{"formula": "Mn1 Zr5", "sg": "#65", "xc": "DFT-r2SCAN", "dNN(Zr–Mn) [Å]": 2.60, "distance between nearest zirconium atoms [Å]": 3.09}
{"formula": "Cd3 Lu1", "sg": "#63", "xc": "DFT-r2SCAN", "distance between nearest cadmium atoms [Å]": 2.96, "dNN(Lu–Cd) [Å]": 3.13}
{"formula": "Ba3 Cu1 O9 Tc2", "sg": "#12", "xc": "DFT-r2SCAN", "dNN(Tc–O) [Å]": 1.88, "dNN(Cu–O) [Å]": 2.06, "dNN(Ba–O) [Å]": 2.77}
{"formula": "Ag1 Cl5 Pu1 Tl1", "sg": "#15", "xc": "r²SCAN+rVV10", "dNN(Ag–Cl) [Å]": 2.56, "dNN(Pu–Cl) [Å]": 2.69, "dNN(Tl–Cl) [Å]": 3.10}
{"formula": "PdRu2O6", "sg": "P321", "xc": "DFT-r2SCAN", "dNN(Ru–O) [Å]": 1.92, "dNN(Pd–O) [Å]": 2.01}
{"formula": "Ag3 As2 Mg1 O8", "sg": "#1", "xc": "DFT-r2SCAN", "dNN(As–O) [Å]": 1.66, "dNN(Mg–O) [Å]": 1.99, "dNN(Ag–O) [Å]": 2.15}
{"formula": "Ag1 La1 Se3 Sr1", "sg": "#11", "xc": "r²SCAN+rVV10", "dNN(Ag–Se) [Å]": 2.64, "dNN(La–Se) [Å]": 2.97, "dNN(Sr–Se) [Å]": 3.14}
{"formula": "Hf3CuSi3", "sg": "C2/m", "xc": "DFT-r2SCAN", "dNN(Cu–Si) [Å]": 2.30, "distance between nearest silicon atoms [Å]": 2.39, "dNN(Hf–Si) [Å]": 2.71}